Calculated properties

| crystal | symmetry | system | theory | remark | result |
|---|---|---|---|---|---|
| adsorbate-free Ru(0001) | - | O atom (bonded to C, and to 3 Ru of the surface) of intact adsorbed acetone, coverage 0.99 × 10¹⁴ cm⁻² | PBEsol ΔSCF on r2SCAN+rVV10 geometries | not checked against measurements | core-level O 1s binding-energy shift (relative to O bonded to C in gaseous acetone, after adding the adsorbate-free surface's work function) -0.93 eV |
| bare (100) face of TiN | - | O atom (bonded to C, and to Ti of the surface; O-C 1.17 Å, O-surface Ti 2.46 Å; one of 3 alike) of intact adsorbed Mo(CO)6, coverage 0.86 × 10¹⁴ cm⁻² | PBEsol ΔSCF on r2SCAN+rVV10 geometries | not checked against measurements | O 1s XPS chemical shift (work function of the adsorbate-free surface added) from O bound to C in gas-phase molybdenum hexacarbonyl -3.54 eV |
| low-cristobalite SiO2(101) with surface Si–CH3 species at an areal density of 4.9 nm⁻² | - | O atom (in O2; bonded to O, and to Si of the surface) of reacted O2 (turned into CH3O2 (with CH3 from the slab, on Si)), coverage 0.61 × 10¹⁴ cm⁻² | HSE06 ΔSCF on r2SCAN+rVV10 geometries | not checked against measurements; other products may be lower | O 1s core-level shift with respect to O bound to 2 H atoms in gaseous H2O -1.89 eV |
| SiO2/Si0.5Ge0.5(001) stack (unstrained substrate) | - | O atom (bonded to 2 Si at 1.62 to 1.68 Å with an angle of 117°; 3.1 Å from the defect's centre; 0.4 Å into the amorphous SiO2 from the interface) at a Ge dangling bond (backed by two Si and one Ge) (charge 0; spin moment 1 μB; 1.4 Å into the Si0.5Ge0.5 from the interface) in a stack | HSE06 ΔSCF | atoms' shifts narrowly missed their lab check; one small model of the interface; the alloy is an ordered stand-in; the mean of any spin-split line | O 1s core-level shift with respect to the mean binding energy in the interior of a-SiO2 without the defect -1.36 eV |
| amorphous InGaZnO4 (cooled at 270 K/ps) | - | O atom (neighbours Ga at 1.83 Å (which has 4 O), Ga at 1.93 Å (5 O), Ga at 2.08 Å (5 O)), defect-free, quenched sample 5 | r2SCAN ΔSCF | not checked against measurements; a learned potential made the glass | XPS chemical shift ΔEb of the O 1s level relative to its mean in the defect-free film 0.27 eV |
| cassiterite (tin dioxide) | - | defect pair of a Sn vacancy and Sb replacing Sn, charge -3, atom: O with 1 Sb at 1.89 Å and 1 Sn at 1.97 Å, 1.9 Å from the defect | r2SCAN ΔSCF | such values missed their lab check | ΔBE(O 1s) vs. defect-free bulk -1.88 eV; initial-state contribution to the O 1s core-level shift relative to the perfect crystal -1.99 eV; core-hole screening component of the oxygen 1s XPS chemical shift vs. the defect-free crystal 0.11 eV |
| a-InGaZnO (In:Ga:Zn = 4:2:3) | - | O atom (neighbours Ga at 1.87 Å (which has 4 O), Ga at 1.90 Å (4 O), In at 2.23 Å (5 O), In at 2.62 Å (5 O); 2.4 Å from the defect) at an O vacancy holding one H (charge +1; as H on metal; the missing O was bonded to 3 In; nearest metals In at 2.0 Å, In at 2.2 Å, In at 2.2 Å, Ga at 3.0 Å and Zn at 3.1 Å) | LAK ΔSCF on r2SCAN geometries | not checked against measurements; a learned potential made the glass; without the cell's charged background, about 0.2 eV higher per unit of positive charge | XPS chemical shift ΔEb of the O 1s level relative to its mean in the defect-free film 0.56 eV |
| amorphous Ga-Zn-O with Ga:Zn = 1:2 | - | O atom (neighbours Ga at 1.86 Å (which has 4 O), Zn at 1.95 Å (4 O), Zn at 1.97 Å (4 O), Zn at 2.20 Å (4 O)), pristine, quenched model 2 | r2SCAN ΔSCF | not checked against measurements; a learned potential made the glass | XPS chemical shift ΔEb of the O 1s level relative to its mean in the defect-free film 0.36 eV |
| amorphous In-Ga-O with In:Ga = 3:1 | - | O atom (neighbours Ga at 1.83 Å (which has 4 O), In at 2.10 Å (5 O), In at 2.13 Å (5 O); 3.0 Å from the defect) at an O vacancy holding one H (charge +1; as H on metal; the missing O was bonded to 3 In and 1 Ga; nearest metals Ga at 1.7 Å, In at 2.2 Å, In at 2.5 Å, Ga at 3.3 Å and In at 3.4 Å) | HSE06 ΔSCF on r2SCAN geometries | not checked against measurements; a learned potential made the glass; without the cell's charged background, about 0.2 eV higher per unit of positive charge | XPS chemical shift ΔEb of the O 1s level relative to its mean in the defect-free film 0.03 eV |
| amorphous In-Zn-O with In:Zn = 2:1 | - | O atom (neighbours In at 2.11 Å (which has 4 O), In at 2.16 Å (6 O), In at 2.17 Å (5 O), In at 2.33 Å (6 O); 2.71 Å from the defect) at interstitial H (charge -1; as H on metal; nearest metals In at 1.8 Å, In at 2.1 Å, In at 2.7 Å, Zn at 3.1 Å and Zn at 3.4 Å) | HSE06 ΔSCF on r2SCAN geometries | not checked against measurements; a learned potential made the glass; usually not the lowest form at this charge; without the cell's charged background, about 0.2 eV higher per unit of positive charge | XPS chemical shift ΔEb of the O 1s level relative to its mean in the defect-free film 0.11 eV |
| HfSiO4 on Si(001) | - | O atom (bonded to 2 Si at 1.62 to 1.63 Å with an angle of 124°; 3.0 Å into the amorphous HfSiO4 from the interface) in a stack | HSE06 ΔSCF | atoms' shifts narrowly missed their lab check; one small model of the interface | O 1s binding energy shift relative to the average inside the amorphous HfSiO4 0.55 eV |
| amorphous In-Ga-Zn oxide (In:Ga:Zn = 3:1:2) | - | O atom (of a hydroxyl; neighbours Zn at 1.99 Å (which has 5 O), In at 2.21 Å (6 O), In at 2.45 Å (6 O); H at 0.967 Å; 0.97 Å from the defect) at interstitial H (charge +1; as a hydroxyl; nearest metals Zn at 2.5 Å, Ga at 2.5 Å, In at 2.6 Å, In at 2.8 Å and In at 2.9 Å) | HSE06 ΔSCF on r2SCAN geometries | a learned potential made the glass; without the cell's charged background, about 0.2 eV higher per unit of positive charge | XPS chemical shift ΔEb of the O 1s level relative to its mean in the defect-free film 1.62 eV |
| diamond cubic silicon | No. 227 | defect pair of O in an interstitial position and substitutional Se, charge +2, atom: O with 2 Si at 1.60 to 1.64 Å, part of the defect | r2SCAN ΔSCF | such values missed their lab check; one k-point can split like atoms by about 0.3 eV | ΔEB(O 1s) relative to O_i (q = 0) 0.98 eV; O 1s BE shift due to initial-state effects, relative to the O_i defect at q = 0 0.98 eV; final-state contribution to the O 1s core-level shift relative to interstitial O in charge state 0 0.00 eV |
| amorphous-phase In2O3 | - | O atom (of a hydroxyl; neighbours In at 2.19 Å (which has 5 O), In at 2.25 Å (5 O), In at 2.54 Å (6 O); H at 0.978 Å; 0.98 Å from the defect) at interstitial H (charge +1; as a hydroxyl; nearest metals In at 2.6 Å, In at 2.6 Å, In at 2.6 Å, In at 3.1 Å and In at 3.5 Å) | HSE06 ΔSCF on r2SCAN geometries | a learned potential made the glass; without the cell's charged background, about 0.2 eV higher per unit of positive charge | XPS chemical shift ΔEb of the O 1s level relative to its mean in the defect-free film 1.80 eV |
| clean monoclinic ZrO2(-111) slab | - | O atom (in OH; bonded to H, and to Zr of the surface; accepting an H bond from O) of reacted H2O (split into OH (on Zr) and H (on O)), coverage 0.75 × 10¹⁴ cm⁻² | PBEsol ΔSCF on r2SCAN+rVV10 geometries | not checked against measurements; other products may be lower | O 1s core-level shift with respect to O bound to 2 H atoms in gaseous H2O -3.94 eV |
| amorphous In-Ga-O with In:Ga = 2:1 | - | O atom (neighbours Ga at 1.88 Å (which has 5 O), Ga at 2.04 Å (5 O), In at 2.15 Å (6 O); 2.49 Å from the defect) at an O vacancy (charge 0; the missing O was bonded to 1 In and 2 Ga; nearest metals Ga at 2.0 Å, In at 2.1 Å, Ga at 2.3 Å, In at 2.4 Å and In at 3.2 Å) | LAK ΔSCF on r2SCAN geometries | not checked against measurements; a learned potential made the glass | XPS chemical shift ΔEb of the O 1s level relative to its mean in the defect-free film 0.15 eV |
| bilayer of a-Al2O3 on top of a-InGaZnO4 | - | O atom (bonded to 1 H at 0.99 Å, 1 Zn at 2.04 Å and 2 In at 2.22 to 2.30 Å; bonded to the added H; 2.9 Å into the amorphous InGaZnO4 from the interface) at an O vacancy with added NH (charge +2; 1.4 Å into the amorphous InGaZnO4 from the interface) in a stack | PBEsol ΔSCF on HSE06 geometries | atoms' shifts narrowly missed their lab check; one small model of the interface; includes a wider rearrangement of the stack; the passivant doesn't stay bonded at the defect | EB(O 1s, with defect) − EB(O 1s, same atom without defect) 1.50 eV; O 1s binding-energy shift excluding final-state screening, vs. the same atom with no defect 0.94 eV; final-state component of the O 1s CLS vs. the same atom in the defect-free cell 0.56 eV |
| monoclinic hafnia | - | N in an interstitial position, charge -1, on the O site with 3 Hf at 2.04 to 2.14 Å, atom: O with 1 N at 1.51 Å and 3 Hf at 2.20 to 2.30 Å, 1.5 Å from the defect | PBEsol ΔSCF on r2SCAN geometries | such values missed their lab check | ΔEB(O 1s) relative to the same site in the perfect lattice 1.23 eV; O 1s core-level shift with respect to the site-averaged pristine bulk value 0.99 eV |
| SiO2/Si(110) | - | O atom (bonded to 2 Si at 1.61 to 1.65 Å with an angle of 135°; 3.3 Å from the defect's centre; 0.5 Å into the amorphous SiO2 from the interface) at a Si dangling bond (backed by three Si, a centre of the Pb family) (charge 0; spin moment 1 μB; 1.0 Å into the Si from the interface) in a stack | HSE06 ΔSCF | atoms' shifts narrowly missed their lab check; one small model of the interface; the mean of any spin-split line | EB(O 1s, with defect) − EB(O 1s, same atom without defect) 0.00 eV |
| a-HfO2 between tungsten (110) contacts | - | O atom (bonded to 2 Hf at 1.98 to 2.00 Å and 1 W at 2.12 Å; 2.2 Å into the amorphous HfO2 from the electrode's outer plane) in a stack | r2SCAN ΔSCF | atoms' shifts narrowly missed their lab check; one small model of the interface; the stack has a lower, rebuilt form; the shift's zero is unsure by a few tenths of an eV | EB − ⟨EB⟩ for O 1s (average taken in amorphous HfO2, 3–5.5 Å from the metal) 0.18 eV |
| In0.5Ga0.5As(110) with an overlayer of Al2O3 | - | O atom (bonded to 2 Al at 1.79 to 1.82 Å and 1 Ga at 2.02 Å; 0.6 Å into the amorphous Al2O3 from the interface) in a stack | r2SCAN ΔSCF on HSE06 geometries | atoms' shifts narrowly missed their lab check; one small model of the interface; the alloy is an ordered stand-in | O 1s binding energy shift relative to the average inside the amorphous Al2O3 -0.79 eV |
| bilayer of a-Al2O3 on top of a-InGa3Zn2O8 | - | O atom (bonded to 4 Al at 1.87 to 2.25 Å; 2.5 Å into the amorphous Al2O3 from the interface) in a stack | r2SCAN ΔSCF on HSE06 geometries | atoms' shifts narrowly missed their lab check; one small model of the interface; includes this model's interface dipole | O 1s binding energy shift relative to the average inside the amorphous InGa3Zn2O8 1.17 eV |
| amorphous Al2O3 between Mo(110) electrodes with 6.2 more O per nm² | - | O atom (bonded to 1 Nb at 2.04 Å and 3 Mo at 2.09 to 2.16 Å; bonded to the added Nb; 1.3 Å outside the electrode's outer plane) at Nb on Al's site (2.1 Å into the amorphous Al2O3 from the electrode's outer plane) in a stack | r2SCAN ΔSCF | atoms' shifts narrowly missed their lab check; one small model of the interface; the stack has a lower, rebuilt form; the shift's zero is unsure by a few tenths of an eV | shift in the oxygen 1s core-electron binding energy from its mean between 3 and 5.5 Å from the metal in defect-free amorphous Al2O3 -0.91 eV |
| HfZrO4 | Pc | Au on Hf's site, polar orthorhombic phase, Hf and Zr in alternate (001) planes, charge -1, atom: O with 1 Au at 2.00 Å, 1 Hf at 2.14 Å and 1 Zr at 2.18 Å, 2.0 Å from the defect | PBEsol ΔSCF on r2SCAN geometries | such values missed their lab check | ΔEB(O 1s) relative to the same site in the perfect lattice 0.13 eV; O 1s core-level shift with respect to the site-averaged pristine bulk value -0.09 eV |
| amorphous In-Ga-Zn oxide (In:Ga:Zn = 5:1:6) | - | O atom (of a hydroxyl; neighbours Zn at 2.03 Å (which has 4 O), In at 2.29 Å (5 O); H at 0.988 Å; 0.99 Å from the defect) at interstitial H (charge -1; as a hydroxyl; nearest metals In at 2.6 Å, Zn at 2.6 Å, In at 2.7 Å, Zn at 2.7 Å and In at 2.8 Å) | r2SCAN ΔSCF | a learned potential made the glass; the structure isn't a minimum in HSE06; it may ionize in a larger cell; metals trap two of the electrons, and in HSE06 such forms are almost never as stable as charge +1; without the cell's charged background, about 0.2 eV higher per unit of positive charge | XPS chemical shift ΔEb of the O 1s level relative to its mean in the defect-free film 0.50 eV |
| adsorbate-free Ir(111) | - | O atom (in OS; bonded to S, and to Ir of the surface) of reacted SOCl2 (split into OS (on Ir) and 2 × Cl (on Ir)), coverage 0.98 × 10¹⁴ cm⁻² | PBEsol ΔSCF on r2SCAN+rVV10 geometries | not checked against measurements; other products may be lower | ΔEB(O 1s) relative to S-bonded O in SOCl2 gas with the surface's pre-adsorption work function added -3.25 eV |
| Si2N2O/Si(001) | - | added O atom (bonded to 1 H at 0.97 Å and 1 Si at 1.59 Å with an angle of 122°; 3.9 Å into the amorphous Si2N2O from the interface) at a Si dangling bond (backed by two N and one O) with added OH (charge 0; 3.9 Å into the amorphous Si2N2O from the interface) in a stack | r2SCAN ΔSCF on HSE06 geometries | atoms' shifts narrowly missed their lab check; one small model of the interface | O 1s core-level shift with respect to the mean binding energy in the interior of a-Si2N2O without the defect 0.23 eV |
| beta-gallium(III) oxide | - | P replacing Ga, charge +2, on the Ga site with 4 O at 1.84 to 1.87 Å, atom: O with 1 P at 1.55 Å and 1 Ga at 2.14 Å, 1.6 Å from the defect | PBEsol ΔSCF on r2SCAN geometries | such values missed their lab check | ΔEB(O 1s) relative to the same site in the perfect lattice 1.60 eV; O 1s core-level shift with respect to the site-averaged pristine bulk value 1.71 eV |
| hydrogen-passivated Si0.5Ge0.5(100)-2×1 surface (one H on each dimer atom) | - | O atom (in C2H5O2; bonded to H and C) of reacted acetic acid (turned into C2H5O2 (with H from the slab, on Si)), coverage 0.82 × 10¹⁴ cm⁻² | HSE06 ΔSCF on r2SCAN+rVV10 geometries | not checked against measurements; one random arrangement of the alloy; other products may be lower | O 1s binding energy shift relative to O bonded to H and C in gas-phase AcOH -2.52 eV |
| a-InGaZnO (In:Ga:Zn = 3:1:1) | - | O atom (neighbours Ga at 1.88 Å (which has 4 O), Zn at 2.04 Å (3 O), In at 2.12 Å (5 O), Zn at 2.15 Å (5 O); 2.56 Å from the defect) at an O vacancy (charge 0; the missing O was bonded to 2 In and 2 Zn; nearest metals In at 1.8 Å, Zn at 2.0 Å, Zn at 2.1 Å, In at 2.4 Å and Zn at 3.2 Å) | LAK ΔSCF on r2SCAN geometries | not checked against measurements; a learned potential made the glass | XPS chemical shift ΔEb of the O 1s level relative to its mean in the defect-free film 0.57 eV |
| SiO2/strained-Si0.75Ge0.25(001) (in-plane lattice constant of Si) | - | O atom (bonded to 2 Si at 1.62 to 1.64 Å with an angle of 133°; 3.4 Å from the defect's centre; 3.0 Å into the amorphous SiO2 from the interface) at an O vacancy (charge 0; 0.7 Å into the amorphous SiO2 from the interface) in a stack | HSE06 ΔSCF | atoms' shifts narrowly missed their lab check; one small model of the interface; the alloy is an ordered stand-in | O 1s core-level shift with respect to the mean binding energy in the interior of a-SiO2 without the defect -0.19 eV |
| amorphous In-Zn oxide (In:Zn = 1:1) | - | O atom (neighbours Zn at 2.16 Å (which has 4 O), Zn at 2.27 Å (4 O), In at 2.30 Å (5 O), In at 2.35 Å (6 O), In at 2.40 Å (6 O)), defect-free, quenched sample 4 | r2SCAN ΔSCF | not checked against measurements; a learned potential made the glass | XPS chemical shift ΔEb of the O 1s level relative to its mean in the defect-free film -0.21 eV |